Relaxed structures from a DFT study of As on Al's site at the Al core of the 90° Shockley partial in AlAs (F-43m)

They can include metastable forms and reference structures, such as a clean host or a free molecule. Learned potentials proposed many of the starting structures, and made any amorphous part.

The defect in the dipole's cell (Al287As289, charge +1, net moment 1 μB), relaxed in r2SCAN:
576
Lattice="19.6482 -19.728 0.0167 22.0094 19.728 -0.0284 0 0 16.0645" pbc="T T T"
Al 22.727 -16.015 0.017
As 22.634 -13.558 0.008
Al 18.007 -12.73 0.01
Al 24.924 -12.704 0.008
As 10.99 -10.26 0.019
As 17.979 -10.267 0.009
As 24.901 -10.257 0.004
Al 27.21 -9.455 0.002
Al 20.303 -9.449 0.009
As 20.343 -6.987 0.011
As 27.23 -7.002 0.008
Al 22.663 -6.164 0.008
Al 29.539 -6.217 0.028
Al 8.613 -6.124 0.009
Al 15.721 -6.146 0.002
As 36.276 -3.796 -0.007
As 8.523 -3.659 0.004
As 15.854 -3.689 -0.001
As 22.796 -3.7 0.006
As 29.603 -3.749 0.022
Al 3.82 -2.862 0.004
Al 18.217 -2.869 0.006
Al 25.117 -2.866 -0.003
As 3.487 -0.406 0.022
As 18.582 -0.426 -0.001
As 35.474 2.835 0.007
As 7.646 2.896 0.019
As 21.202 2.875 0.001
As 14.423 3.016 0.006
Al 23.53 3.715 -0.003
Al 16.707 3.762 0.012
As 30.654 6.12 0.038
As 16.763 6.203 0.016
As 23.64 6.174 0.002
Al 12.174 6.995 -0.004
Al 19.06 7.006 0.007
Al 25.969 6.992 0.006
Al 32.99 6.977 0.002
As 12.16 9.43 -0.001
As 19.073 9.457 0.01
As 26.003 9.457 0
Al 14.463 10.221 0.036
Al 21.373 10.287 -0.002
Al 28.329 10.283 0.009
As 21.328 12.748 -0.009
As 28.302 12.752 -0.009
Al 16.722 13.484 0
Al 23.636 13.572 -0.014
Al 18.882 16.831 -0.026
Al 7.95 0.44 0.086
Al 30.636 3.637 0.1
As 14.431 12.666 0.079
Al 31.919 -3.02 0.233
Al 13.991 0.617 0.266
As 32.473 -0.611 0.743
Al 11.675 0.62 1.396
As 34.774 -0.616 1.747
As 12.266 -3.578 1.866
As 28.85 -0.474 1.946
Al 24.375 0.427 1.939
As 10.982 2.941 1.945
As 16.978 -16.841 2.008
Al 19.29 -16.012 2.013
As 19.175 -13.556 2.014
As 26.068 -13.517 2.003
Al 14.479 -12.756 2.018
Al 21.485 -12.733 2.017
As 14.477 -10.274 2.013
As 21.453 -10.276 2.015
As 28.339 -10.269 2.008
Al 23.761 -9.452 2.018
Al 30.656 -9.521 2.019
Al 9.829 -9.397 2.03
Al 16.815 -9.445 2.019
As 30.644 -7.088 2.022
As 16.858 -6.975 2.024
As 23.792 -6.996 2.015
As 9.843 -6.902 2.016
Al 19.197 -6.16 2.02
Al 26.099 -6.186 2.013
Al 12.196 -6.064 1.954
As 5.031 -3.67 2.02
As 19.334 -3.697 2.025
As 26.197 -3.723 2.006
Al 35.148 -3.048 2.017
Al 21.675 -2.864 2.011
Al 28.502 -2.934 2.021
Al 14.712 -2.816 1.992
As 22.024 -0.413 1.993
Al 4.642 0.431 2.041
Al 17.555 0.41 2.042
Al 39.325 0.436 1.954
As 4.227 2.874 1.997
As 17.78 2.87 2.019
As 24.699 2.877 1.996
Al 34.197 3.591 2.018
Al 20.081 3.706 2.016
Al 27.063 3.683 2.004
Al 6.483 3.769 1.994
Al 13.25 3.804 1.989
As 34.15 6.088 2
As 13.305 6.237 2.019
As 20.185 6.165 2.015
As 27.144 6.153 2.009
Al 8.715 7.024 1.978
Al 15.615 6.992 2.024
Al 22.493 7.001 2.012
Al 29.488 6.965 2.049
As 15.617 9.434 2.039
As 22.525 9.463 2.009
As 29.516 9.452 2.018
Al 17.913 10.255 2.019
Al 24.841 10.291 2.007
As 17.87 12.709 2.018
As 24.811 12.756 1.998
Al 20.159 13.549 2.001
Al 27.131 13.592 2.002
As 20.039 16.009 1.983
Al 22.326 16.851 1.976
As 22.002 19.308 1.956
Al 32.934 -6.308 2.128
Al 7.357 -2.799 2.053
As 15.279 -0.421 2.077
As 7.015 -0.35 2.178
As 31.766 2.785 2.154
As 32.89 -3.871 2.269
Al 31.079 0.414 2.479
As 11.804 -0.391 3.692
Al 11.202 -2.763 3.931
As 38.112 -0.422 3.901
Al 27.702 0.416 3.902
Al 35.734 0.421 3.88
As 20.439 -16.85 4.019
Al 22.738 -16.021 4.026
As 15.678 -13.561 4.021
As 22.63 -13.567 4.024
Al 18.006 -12.736 4.021
Al 24.926 -12.739 4.028
As 10.993 -10.272 4.031
As 17.982 -10.275 4.022
As 24.887 -10.291 4.026
Al 20.305 -9.455 4.024
Al 27.188 -9.491 4.019
Al 13.318 -9.399 4.014
As 27.186 -7.053 4.023
As 20.345 -6.995 4.024
As 13.34 -6.909 3.995
Al 29.501 -6.34 4.03
Al 22.663 -6.17 4.024
Al 15.7 -6.122 4.03
Al 8.684 -6.012 4.028
As 29.491 -3.92 4.012
As 36.281 -3.773 4.047
As 15.805 -3.655 4.043
As 22.79 -3.709 4.018
As 8.716 -3.495 4.027
Al 3.788 -2.875 4.017
Al 18.19 -2.852 4.03
Al 25.106 -2.881 4.012
As 3.432 -0.423 3.988
As 25.401 -0.424 3.982
Al 1.113 0.424 3.982
Al 20.924 0.42 4.035
As 28.215 2.84 4.035
As 14.334 2.864 3.977
As 21.217 2.873 4.02
As 35.452 2.863 4.006
As 7.571 3.014 4.009
Al 16.633 3.688 4.016
Al 23.544 3.71 4.009
Al 37.794 3.706 3.982
Al 9.87 3.793 3.968
As 16.728 6.147 4.029
As 9.863 6.235 3.973
As 23.653 6.175 4.014
Al 12.162 7.02 4.02
Al 19.031 6.972 4.021
Al 25.981 7.002 4.015
Al 32.991 6.964 4.016
As 19.057 9.429 4.022
As 12.153 9.454 4.025
As 26.025 9.475 4.011
Al 21.357 10.268 4.016
Al 28.355 10.32 4.019
As 21.314 12.729 4.009
As 28.361 12.807 4.004
Al 16.722 13.498 4.034
Al 23.619 13.556 4.003
As 23.494 16.015 3.987
Al 18.877 16.851 3.981
As 18.581 -0.411 4.091
Al 14.102 0.392 4.052
As 30.649 6.112 4.08
Al 14.468 10.208 4.053
As 14.448 12.643 4.095
Al 30.622 3.63 4.15
Al 31.701 -3.045 4.272
Al 8.056 0.616 4.258
As 31.187 -0.625 4.805
Al 10.37 0.605 5.388
As 28.876 -0.62 5.783
As 34.805 -0.48 5.921
Al 39.283 0.422 5.922
As 10.988 2.935 5.946
As 21.98 19.311 5.946
As 16.953 -16.85 6.02
Al 19.274 -16.022 6.025
As 19.166 -13.563 6.032
As 26.067 -13.529 6.048
Al 14.513 -12.717 6.03
Al 21.48 -12.744 6.034
As 21.445 -10.286 6.035
As 28.34 -10.275 6.026
As 14.492 -10.246 6.02
Al 23.756 -9.473 6.039
Al 9.83 -9.405 6.038
Al 16.827 -9.437 6.029
As 16.87 -6.975 6.026
As 23.778 -7.016 6.036
As 9.843 -6.913 6.031
Al 19.205 -6.16 6.03
Al 26.084 -6.218 6.034
Al 12.19 -6.062 6.022
As 26.158 -3.766 6.029
As 5.002 -3.707 6.015
As 19.342 -3.702 6.028
As 12.25 -3.573 6.024
Al 28.466 -3.041 6.01
Al 21.681 -2.868 6.028
Al 35.124 -2.946 6.037
Al 7.315 -2.819 6.011
As 6.731 -0.422 6.043
As 22.036 -0.42 6.038
Al 4.461 0.412 6.035
Al 24.355 0.439 6.011
As 4.216 2.873 6.02
As 17.75 2.864 6.029
As 24.683 2.887 6.025
Al 13.276 3.728 5.991
Al 20.066 3.693 6.023
Al 27.034 3.705 6.021
Al 34.275 3.701 6.049
Al 6.485 3.754 6.035
As 13.296 6.178 6.011
As 20.176 6.155 6.028
As 27.135 6.168 6.029
As 34.197 6.166 6.024
Al 8.717 7.01 5.989
Al 15.599 6.971 6.037
Al 22.488 6.988 6.021
As 22.519 9.45 6.022
As 29.512 9.464 6.033
Al 17.91 10.235 6.031
Al 24.835 10.274 6.018
As 17.874 12.686 6.03
As 24.798 12.736 6.009
Al 20.155 13.549 6.014
Al 27.116 13.566 6.005
As 20.03 16.013 5.993
Al 22.317 16.853 5.99
Al 30.649 -9.503 6.051
As 30.641 -7.065 6.059
Al 32.943 -6.301 6.114
Al 14.665 -2.794 6.068
Al 17.38 0.418 6.084
Al 29.476 6.985 6.064
As 15.611 9.417 6.058
As 32.907 -3.86 6.199
As 14.991 -0.348 6.202
As 31.944 2.837 6.173
Al 32.593 0.457 6.488
As 10.21 -0.408 7.685
Al 10.837 -2.786 7.933
Al 27.943 0.421 7.919
Al 35.957 0.399 7.884
Al 9.886 3.774 7.949
As 20.427 -16.854 8.035
Al 22.726 -16.024 8.035
As 15.679 -13.554 8.041
As 22.634 -13.566 8.044
Al 18.005 -12.73 8.041
As 17.978 -10.268 8.041
Al 27.209 -9.463 8.035
Al 13.324 -9.42 8.034
Al 20.301 -9.449 8.042
As 20.342 -6.987 8.043
As 27.229 -7.008 8.042
As 13.365 -6.944 8.014
Al 22.663 -6.165 8.042
Al 8.61 -6.132 8.039
Al 15.719 -6.146 8.036
As 36.273 -3.799 8.025
As 8.518 -3.676 8.027
As 15.852 -3.689 8.034
As 22.796 -3.701 8.039
Al 3.8 -2.873 8.027
Al 18.213 -2.869 8.04
Al 25.117 -2.866 8.03
As 3.384 -0.431 8.048
As 18.571 -0.426 8.044
As 25.561 -0.419 7.958
As 38.259 -0.435 7.967
Al 1.061 0.415 8.016
Al 7.907 0.38 8.006
Al 20.895 0.422 8.025
As 35.471 2.834 8.04
As 7.642 2.855 7.999
As 21.199 2.873 8.035
As 28.246 2.861 8.007
As 14.408 3.008 8.025
Al 23.528 3.713 8.031
Al 37.796 3.712 8.014
Al 16.694 3.755 8.039
As 9.858 6.212 7.988
As 16.757 6.196 8.046
As 23.638 6.171 8.035
Al 12.166 6.984 8.017
Al 19.054 7 8.038
Al 25.967 6.988 8.038
Al 32.99 6.977 8.035
As 12.156 9.422 8.028
As 19.067 9.451 8.042
As 26.001 9.451 8.032
Al 21.367 10.279 8.03
Al 28.327 10.277 8.041
As 21.318 12.738 8.024
As 28.298 12.743 8.021
Al 16.719 13.48 8.032
Al 23.624 13.561 8.016
As 23.5 16.02 8
Al 18.879 16.828 8.006
Al 24.934 -12.736 8.059
As 10.99 -10.262 8.053
As 24.905 -10.281 8.051
Al 29.538 -6.221 8.061
As 29.604 -3.752 8.055
Al 30.637 3.637 8.132
As 30.653 6.12 8.071
Al 14.459 10.216 8.066
As 14.429 12.662 8.11
Al 31.919 -3.021 8.265
Al 13.969 0.612 8.297
As 32.475 -0.612 8.776
Al 11.632 0.618 9.391
As 34.775 -0.618 9.781
As 12.255 -3.556 9.899
As 10.981 2.948 9.95
As 16.973 -16.842 10.041
Al 19.285 -16.012 10.043
As 19.172 -13.556 10.047
Al 21.482 -12.733 10.045
As 14.476 -10.274 10.046
As 21.452 -10.277 10.047
As 28.336 -10.289 10.038
Al 30.652 -9.531 10.048
As 23.792 -6.999 10.048
As 9.843 -6.901 10.048
Al 26.099 -6.189 10.045
Al 12.192 -6.049 9.99
As 5.01 -3.685 10.046
As 26.198 -3.726 10.038
Al 21.674 -2.863 10.043
Al 7.329 -2.811 10.046
Al 14.705 -2.819 10.025
As 28.851 -0.475 9.978
As 22.024 -0.412 10.026
Al 4.561 0.408 10.025
Al 24.375 0.428 9.972
Al 39.311 0.433 9.994
As 4.215 2.857 10.027
As 17.769 2.867 10.049
As 24.698 2.878 10.029
Al 6.501 3.66 9.993
Al 20.074 3.703 10.047
Al 27.063 3.683 10.037
Al 13.252 3.806 10.008
As 34.15 6.087 10.034
As 13.302 6.237 10.044
As 20.18 6.161 10.047
As 27.144 6.153 10.043
Al 8.715 7 9.994
Al 22.489 6.997 10.044
As 22.521 9.458 10.041
Al 24.837 10.284 10.038
As 24.803 12.748 10.028
Al 20.155 13.546 10.034
Al 27.122 13.581 10.029
As 20.033 16.005 10.017
Al 22.318 16.847 10.007
As 21.979 19.303 10.004
As 26.086 -13.6 10.057
Al 14.478 -12.756 10.051
Al 23.761 -9.457 10.05
Al 9.83 -9.397 10.064
Al 16.814 -9.445 10.051
As 30.641 -7.096 10.054
As 16.858 -6.976 10.056
Al 19.196 -6.16 10.052
As 19.333 -3.698 10.058
Al 35.147 -3.05 10.05
Al 28.503 -2.935 10.053
As 6.896 -0.391 10.065
As 15.242 -0.419 10.124
Al 17.529 0.409 10.083
Al 34.197 3.591 10.052
Al 15.613 6.99 10.054
Al 29.488 6.966 10.082
As 15.615 9.432 10.07
As 29.517 9.452 10.052
Al 17.911 10.252 10.051
As 17.866 12.706 10.051
Al 32.932 -6.312 10.16
As 31.766 2.785 10.187
As 32.888 -3.875 10.301
Al 31.08 0.414 10.511
As 11.706 -0.347 11.745
As 38.11 -0.423 11.946
Al 27.704 0.417 11.933
Al 35.733 0.419 11.917
As 20.439 -16.85 12.05
Al 22.733 -16.011 12.045
Al 27.189 -9.499 12.047
Al 13.317 -9.397 12.046
As 13.339 -6.905 12.026
As 29.491 -3.923 12.044
As 22.79 -3.707 12.048
As 8.707 -3.484 12.031
Al 3.787 -2.878 12.045
Al 25.106 -2.88 12.042
Al 11.186 -2.75 11.965
As 3.428 -0.426 12.024
As 25.403 -0.424 12.013
Al 1.107 0.424 12.018
As 14.326 2.871 12.007
As 35.451 2.862 12.039
Al 16.632 3.689 12.048
Al 23.542 3.711 12.04
Al 37.793 3.705 12.015
Al 9.941 3.812 11.985
As 9.862 6.242 12.006
As 23.653 6.176 12.046
Al 12.17 7.019 12.05
Al 25.981 7.003 12.048
Al 32.991 6.965 12.049
As 26.025 9.476 12.044
Al 21.358 10.268 12.049
As 21.315 12.729 12.041
As 28.359 12.811 12.034
Al 23.62 13.557 12.033
As 23.494 16.016 12.019
Al 18.877 16.851 12.015
As 15.677 -13.562 12.053
As 22.628 -13.562 12.053
Al 24.93 -12.757 12.05
Al 18.004 -12.737 12.053
As 10.992 -10.27 12.065
As 17.981 -10.276 12.054
As 24.89 -10.305 12.053
Al 20.303 -9.455 12.054
As 27.186 -7.06 12.053
As 20.345 -6.995 12.054
Al 29.5 -6.343 12.061
Al 22.662 -6.167 12.052
Al 15.701 -6.122 12.063
Al 8.681 -6.012 12.055
As 36.281 -3.774 12.081
As 15.805 -3.656 12.074
Al 18.19 -2.854 12.062
As 18.576 -0.411 12.121
Al 14.052 0.406 12.09
Al 20.921 0.421 12.065
As 28.216 2.841 12.067
As 21.214 2.874 12.05
As 7.635 2.989 12.103
As 16.726 6.148 12.06
As 30.65 6.113 12.113
Al 19.031 6.972 12.053
As 19.057 9.429 12.054
As 12.151 9.453 12.058
Al 14.468 10.207 12.085
Al 28.355 10.321 12.052
As 14.447 12.642 12.127
Al 16.721 13.497 12.067
Al 30.623 3.631 12.183
Al 31.701 -3.046 12.304
As 8.203 0.617 12.381
As 31.187 -0.626 12.836
Al 10.489 0.677 13.589
As 28.877 -0.62 13.814
As 5.024 -3.673 14.048
As 12.249 -3.567 14.049
Al 28.466 -3.041 14.041
Al 7.354 -2.825 14.025
As 34.803 -0.48 13.957
Al 24.358 0.44 14.04
Al 39.296 0.424 13.963
Al 4.479 0.457 14.028
As 4.216 2.9 14.046
As 11.008 3.007 14.009
Al 13.319 3.75 14.036
As 13.302 6.195 14.049
Al 8.723 7.014 14.031
As 24.81 12.752 14.04
Al 20.16 13.554 14.047
Al 27.131 13.584 14.038
As 20.037 16.017 14.026
Al 22.325 16.858 14.024
As 22.001 19.317 13.996
As 16.957 -16.849 14.053
Al 19.277 -16.021 14.058
As 19.165 -13.563 14.064
As 26.075 -13.533 14.073
Al 14.513 -12.718 14.062
Al 21.477 -12.741 14.065
As 21.444 -10.284 14.065
As 28.341 -10.274 14.059
As 14.492 -10.247 14.05
Al 23.753 -9.466 14.058
Al 30.652 -9.502 14.085
Al 9.83 -9.4 14.07
Al 16.828 -9.438 14.061
As 30.641 -7.065 14.091
As 16.871 -6.976 14.057
As 23.777 -7.011 14.062
As 9.841 -6.903 14.062
Al 32.943 -6.3 14.147
Al 19.207 -6.161 14.062
Al 26.085 -6.217 14.063
Al 12.19 -6.061 14.052
As 26.158 -3.765 14.059
As 19.344 -3.703 14.058
Al 21.682 -2.868 14.059
Al 35.123 -2.945 14.07
Al 14.669 -2.793 14.1
As 6.805 -0.362 14.128
As 22.04 -0.42 14.065
Al 17.377 0.421 14.111
As 17.75 2.867 14.061
As 24.684 2.888 14.055
Al 20.068 3.695 14.054
Al 27.035 3.707 14.053
Al 34.274 3.701 14.082
Al 6.487 3.753 14.126
As 20.179 6.158 14.06
As 27.136 6.17 14.062
As 34.197 6.166 14.056
Al 15.609 6.98 14.072
Al 22.491 6.993 14.053
Al 29.477 6.987 14.097
As 15.614 9.424 14.091
As 22.525 9.457 14.054
As 29.512 9.467 14.066
Al 17.914 10.24 14.064
Al 24.842 10.285 14.051
As 17.878 12.69 14.062
As 32.907 -3.86 14.232
As 14.981 -0.344 14.222
As 31.944 2.837 14.206
Al 32.591 0.457 14.52
As 10.219 -0.416 15.774
Al 35.958 0.401 15.917
As 13.368 -6.949 16.04
Al 10.855 -2.811 15.976
As 25.562 -0.419 15.989
As 38.261 -0.433 15.999
Al 1.123 0.42 16.05
Al 27.943 0.421 15.95
As 28.246 2.861 16.039
Al 37.799 3.713 16.046
Al 9.893 3.805 16.031
As 9.862 6.236 16.036
As 23.518 16.034 16.033
As 20.436 -16.853 16.065
As 15.68 -13.553 16.073
Al 13.326 -9.424 16.063
Al 20.903 0.423 16.052
